DFT results

When Ca3SrS4 (Cmmm) is calculated with DFT-r2SCAN, the static dielectric constant is 11.0.

We ran r2SCAN and HSE06 on ZnIrF6 (P-31c) and found that its static dielectric constant is 5.8.

When stibioclaudetite (SbAsO3) is calculated with r2SCAN and r2SCAN+rVV10, the static dielectric constant is 9.4.

We ran r2SCAN and r2SCAN+rVV10 on ZrHfS4 (C2/m) and found that its static dielectric constant is 28.0.

We ran r2SCAN and r2SCAN+rVV10 on Ba2SiTe2Se2 (P2_1/m) and found that its static dielectric constant is 11.4.

When gold(III) phosphate (C2/c) is calculated with DFT-r2SCAN, the static dielectric constant is 5.8.

We ran r2SCAN+U and HSE06 on MnInGaO4 (Imma) and found that its static dielectric constant is 10.9.

When indium orthotantalate (C2/m) is calculated with DFT-r2SCAN, the static dielectric constant is 14.5.

When disodium ditungstate (Cmc2_1) is calculated with DFT-r2SCAN, the static dielectric constant is 93.7. When Na2W2O7 (Cmce) is measured, the static permittivity is 8.1 (ceramic, microwave frequency).

When CaNiP2O7 (P-1) is calculated with r2SCAN+U and HSE06, the static dielectric constant is 8.0.

We ran DFT-r2SCAN on zincblende magnesium monosulfide and found that its static dielectric constant is 6.2. In the lab, MgS (rock salt, Fm-3m) shows a static permittivity of 11.

When CoCaTeO5 (C2/c) is calculated with r2SCAN+U and HSE06, the static dielectric constant is 11.8.

When Ga2BaTe2Se2 (Cccm) is calculated with r2SCAN and r2SCAN+rVV10, the static dielectric constant is 10.3.

We ran r2SCAN+rVV10 and HSE06 on MnBa2S3 (Pnma) and found that its static dielectric constant is 10.9.

When TiFe3Bi3SrO12 (R3) is calculated with r2SCAN+U and HSE06, the static dielectric constant is 44.3.

When indium titanate (Cmcm) is calculated with DFT-r2SCAN, the static dielectric constant is 20.8.